Crystal  Symmetry  Theory  Mean interlayer d-spacing [Å]
YTaSe6  Pm  PBE+D3(BJ)  9.549
monoclinic Mo4 S5 Se1 Te2  Cm, monoclinic  r²SCAN+D3(BJ)  6.560
monoclinic Pt3 S2 Se4  C2/m, monoclinic  PBE+D3(BJ)  4.781
monoclinic Mo3 S8 W1  Cm, monoclinic  PBE+D3(BJ)  5.995
monoclinic S1 Se3 Sn2  C2/m, monoclinic  PBE+D3(BJ)  5.978
monoclinic Hf2 S6 Zr1  C2/m, monoclinic  PBE+D3(BJ)  5.742
Zr2S2SeTe  Pm  PBE+D3(BJ)  6.111
Zr2Se3S  Cm  PBE+D3(BJ)  5.962
monoclinic C2 Fe1 N2 S2  C2/m, monoclinic  rev-vdW-DF2  5.951
HfSSe  C2/m  PBE+D3(BJ)  5.978
Bi2Sb2Se3TeS2  Pm  PBE+D3(BJ)  9.509
monoclinic S1 Se1 Sn1  C2/m, monoclinic  PBE+D3(BJ)  5.956
monoclinic Pt1 S1 Te3 Ti1  Pm, monoclinic  PBE+D3(BJ)  5.933
monoclinic Se3 Te1 Ti1 Zr1  Pm, monoclinic  PBE+D3(BJ)  6.148
monoclinic Hf2 S3 Se3 Sn1  Cm, monoclinic  PBE+D3(BJ)  5.981
monoclinic Ga3 In1 Se4  P21/m, monoclinic  r²SCAN+D3(BJ)  8.170
monoclinic Ga1 In1 Se2  C2/m, monoclinic  PBE+D3(BJ)  4.429
monoclinic Fe1 P1 Te3  C2/m, monoclinic  rVV10  6.305
monoclinic Hf1 Se2 Sn1 Te2  Pm, monoclinic  r²SCAN+D3(BJ)  6.616
monoclinic Ca1 Cd1 Cl4  C2/m, monoclinic  PBE+D3(BJ)  5.775
monoclinic S1 Se5 Sn3  Cm, monoclinic  r²SCAN+D3(BJ)  6.189
monoclinic Sb4 Se1 Te5  Cm, monoclinic  PBE+D3(BJ)  9.870
monoclinic Co1 I4 Ni1  C2/m, monoclinic  rev-vdW-DF2  6.399
Ge5SiP6  Cm  PBE+D3(BJ)  5.997
monoclinic Pt1 Se8 Sn3  C2/m, monoclinic  rev-vdW-DF2  5.885
Ta2PdS6  C2/m  PBE+D3(BJ)  5.696
monoclinic hafnium trisulphide  P21/m, monoclinic  PBE+D3(BJ)  8.805
monoclinic Se8 Sn3 Ta1  P2/m, monoclinic  PBE+D3(BJ)  5.988
monoclinic Bi2 Sb2 Se3 Te3  Pm, monoclinic  PBE+D3(BJ)  9.832
TaWS4  Cm  PBE+D3(BJ)  5.947
monoclinic Hf1 S5 Se1 Sn2  Cm, monoclinic  PBE+D3(BJ)  5.861
monoclinic Mo1 S1 Te1  Cm, monoclinic  PBE+D3(BJ)  6.647